Pb2TiMoO6 in Fm-3m by r²SCAN (remark: doubtful) => spin polarization near E_F 75.82 %, largest local magnetic moment (spin contribution) 1.427 μB
Ti2Ag in I4/mmm, +3% uniaxial deformation along [110] by r²SCAN => DOS within ~0.2 eV of E_F 0.527 states/eV per atom, avg. Fermi velocity v_F 3.955 10⁵ m/s, energy relative to the unstrained structure 3.009 meV per atom, σ (uniaxial, tension positive) 2.079 GPa
TiTaCoAl3 in Amm2 by r²SCAN => net magnetization 0.25 μB/atom
ordered Cd0.4Hg0.2Zn0.4S in Cm, -0.5% uniaxial deformation along [010] by GGA-PBE => average volume per atom 23.6 Å³ per atom
BaPbZr2O6 in Fm-3m by GGA-PBEsol => electron effective mass 0.37 m_e
InGa3TeSe3 in P3m1, +1.2% shear strain between [1-100] and [11-20] by HSE03 => calculated band gap 0.81 eV
Cr4Cu3O8 in P-1 by PBE+U => lattice parameter a 6.360 Å, lattice parameter b 6.375 Å, unit-cell edge length c 6.750 Å
In3GaO6 in R32, R32 order with 38% unlike pairs by HSE06@PBE => calculated band gap 2.66 eV